Simulation summary

magnesium silver antimonide (MgAgSb) [F-43m, cubic] by r2SCAN → electron density of states mass 1.3 m_e, effective density of conduction states at 300 K 3.8e+19 per cm³, distance to the next conduction band 0.43 eV, hole mass 0.28 m_e, hole density of states mass 1.1 m_e, effective density of valence states at 300 K 2.9e+19 per cm³
C20H22Br2N2O2 [P-1, triclinic] by r2SCAN+rVV10 → electron density of states mass 4.0 m_e, effective density of conduction states at 300 K 2e+20 per cm³, distance to the next conduction band 0.45 eV, hole mass 10 m_e, hole density of states mass 10 m_e, effective density of valence states at 300 K 8.3e+20 per cm³
Ba2PoO [P4/nmm] by r2SCAN+rVV10 → electron density of states mass 0.41 m_e, effective density of conduction states at 300 K 6.7e+18 per cm³, distance to the next conduction band 0.63 eV, hole mass 0.87 m_e, hole density of states mass 2.0 m_e, effective density of valence states at 300 K 6.9e+19 per cm³
Cs2SBr6 [Fm-3m] by r2SCAN+rVV10 → electron density of states mass 1.0 m_e, effective density of conduction states at 300 K 2.6e+19 per cm³, distance to the next conduction band 1.07 eV, hole mass 1.7 m_e, hole density of states mass 6.2 m_e, effective density of valence states at 300 K 3.8e+20 per cm³
YBi2O4Br [P4/mmm] by r2SCAN → electron density of states mass 0.28 m_e, effective density of conduction states at 300 K 3.8e+18 per cm³, distance to the next conduction band 2.04 eV, hole mass 0.98 m_e, hole density of states mass 1.9 m_e, effective density of valence states at 300 K 6.4e+19 per cm³
SbSCl [Pnma, orthorhombic] by r2SCAN+rVV10 → electron density of states mass 1.3 m_e, effective density of conduction states at 300 K 3.8e+19 per cm³, distance to the next conduction band 0.18 eV, hole mass 0.83 m_e, hole density of states mass 1.3 m_e, effective density of valence states at 300 K 3.7e+19 per cm³
lanthanum actinium plutonium oxide (La2AcPuO8) [P2/m, monoclinic] by r2SCAN → electron density of states mass 3.8 m_e, effective density of conduction states at 300 K 1.9e+20 per cm³, distance to the next conduction band of its spin 0.23 eV, distance to the conduction bottom of the other spin 0.21 eV, hole mass 1.9 m_e, hole density of states mass 2.5 m_e
actinium copper oxide (Ac4CuO7) [C2/m, monoclinic] by r2SCAN → electron density of states mass 3.7 m_e, effective density of conduction states at 300 K 1.8e+20 per cm³, distance to the next conduction band of its spin 2.19 eV, hole mass 0.67 m_e, hole density of states mass 2.4 m_e, effective density of valence states at 300 K 9.3e+19 per cm³
iron tantalum oxide (Fe2Ta2O7) [C2/m, monoclinic] by r2SCAN+U → electron density of states mass 2.6 m_e, effective density of conduction states at 300 K 1e+20 per cm³, distance to the next conduction band of its spin 0.17 eV, hole mass 15 m_e, hole density of states mass 13 m_e, effective density of valence states at 300 K 1.2e+21 per cm³
lead gallium plutonium oxide (PbGaPuO5) [C2/c, monoclinic] by r2SCAN → electron density of states mass 17 m_e, effective density of conduction states at 300 K 1.8e+21 per cm³, distance to the next conduction band of its spin 0.00 eV, distance to the conduction bottom of the other spin 0.43 eV, hole mass 4.8 m_e, hole density of states mass 5.0 m_e
Ga2GeSe4 [Cccm, orthorhombic] by r2SCAN → electron density of states mass 1.1 m_e, effective density of conduction states at 300 K 3e+19 per cm³, distance to the next conduction band 0.00 eV, hole mass 0.66 m_e, hole density of states mass 1.2 m_e, effective density of valence states at 300 K 3.3e+19 per cm³
YNbO4 [P2/c] by r2SCAN → electron density of states mass 3.6 m_e, effective density of conduction states at 300 K 1.7e+20 per cm³, distance to the next conduction band 0.16 eV, hole mass 2.2 m_e, hole density of states mass 2.2 m_e, effective density of valence states at 300 K 8.4e+19 per cm³
C10H14NO5P [P21] by r2SCAN+rVV10 → electron density of states mass 1.7 m_e, effective density of conduction states at 300 K 5.4e+19 per cm³, distance to the next conduction band 0.51 eV, hole mass 1.7 m_e, hole density of states mass 2.6 m_e, effective density of valence states at 300 K 1.1e+20 per cm³
CdGeO3 ilmenite [R-3] by r2SCAN → electron density of states mass 0.23 m_e, effective density of conduction states at 300 K 2.7e+18 per cm³, distance to the next conduction band 4.20 eV, hole mass 3.0 m_e, hole density of states mass 11 m_e, effective density of valence states at 300 K 9.4e+20 per cm³
Li2TlI2Br [P-4m2, tetragonal] by r2SCAN+rVV10 → electron density of states mass 0.50 m_e, effective density of conduction states at 300 K 8.9e+18 per cm³, distance to the next conduction band 0.21 eV, hole mass 1.2 m_e, hole density of states mass 5.6 m_e, effective density of valence states at 300 K 3.3e+20 per cm³
zirconium osmium platinum antimonide (Zr2OsPtSb2) [I-42d, tetragonal] by r2SCAN → electron density of states mass 2.0 m_e, effective density of conduction states at 300 K 7.2e+19 per cm³, distance to the next conduction band 0.00 eV, hole mass 1.2 m_e, hole density of states mass 3.3 m_e, effective density of valence states at 300 K 1.5e+20 per cm³
LiBaB3S6 [Cc, monoclinic] by r2SCAN → electron density of states mass 4.8 m_e, effective density of conduction states at 300 K 2.7e+20 per cm³, distance to the next conduction band 0.00 eV, hole mass 2.8 m_e, hole density of states mass 4.5 m_e, effective density of valence states at 300 K 2.4e+20 per cm³
ScSeS [C2/m] by r2SCAN → electron density of states mass 0.97 m_e, effective density of conduction states at 300 K 2.4e+19 per cm³, distance to the next conduction band 0.75 eV, hole mass 0.52 m_e, hole density of states mass 0.74 m_e, effective density of valence states at 300 K 1.6e+19 per cm³
barium scandium selenide (BaSc2Se4) [Cmcm, orthorhombic] by r2SCAN+rVV10 → electron density of states mass 0.60 m_e, effective density of conduction states at 300 K 1.2e+19 per cm³, distance to the next conduction band 0.18 eV, hole mass 0.79 m_e, hole density of states mass 0.96 m_e, effective density of valence states at 300 K 2.3e+19 per cm³
Cs2AuHCl6 [I4/mmm] by r2SCAN+rVV10 → electron density of states mass 4.5 m_e, effective density of conduction states at 300 K 2.4e+20 per cm³, distance to the next conduction band 4.07 eV, hole mass 1.6 m_e, hole density of states mass 9.9 m_e, effective density of valence states at 300 K 7.8e+20 per cm³
CsK5O2I2 [Cmmm] by r2SCAN+rVV10 → electron density of states mass 0.36 m_e, effective density of conduction states at 300 K 5.5e+18 per cm³, distance to the next conduction band 0.40 eV, hole mass 1.5 m_e, hole density of states mass 3.3 m_e, effective density of valence states at 300 K 1.5e+20 per cm³
barium aluminum oxide (BaAl4O7) [Pnma, orthorhombic] by r2SCAN → electron density of states mass 0.43 m_e, effective density of conduction states at 300 K 7.1e+18 per cm³, distance to the next conduction band 1.02 eV, hole mass 1.9 m_e, hole density of states mass 8.1 m_e, effective density of valence states at 300 K 5.7e+20 per cm³
C16H24CoN2O14S2 [P-1] by r2SCAN+rVV10 → electron density of states mass 5.4 m_e, effective density of conduction states at 300 K 3.2e+20 per cm³, distance to the next conduction band of its spin 0.23 eV, distance to the conduction bottom of the other spin 0.00 eV, hole density of states mass 15 m_e, effective density of valence states at 300 K 1.4e+21 per cm³
sodium barium arsenide (NaBaAs) [P-62m, hexagonal] by r2SCAN+rVV10 → electron density of states mass 0.32 m_e, effective density of conduction states at 300 K 4.5e+18 per cm³, distance to the next conduction band 0.27 eV, hole mass 0.40 m_e, hole density of states mass 0.51 m_e, effective density of valence states at 300 K 9.1e+18 per cm³